Within r²SCAN, an O atom (bonded to 1 In, 1 Ga and 1 Zn; 3.19 Å from the defect) at interstitial H (charge +1; as a hydroxyl; nearest metals Zn at 2.5 Å, In at 2.6 Å, Ga at 2.9 Å, Zn at 2.9 Å and Zn at 3.1 Å) in amorphous InGaZnO$_4$ generated with a cooling rate of 3 K/ps (remark: such values missed their lab check; a learned potential made the glass; includes a lasting rearrangement of the glass) is found to have a ¹⁷O quadrupole coupling C_Q (eQV_zz/h) of 4.14 MHz and a quadrupolar asymmetry parameter η$_Q$ of 0.66.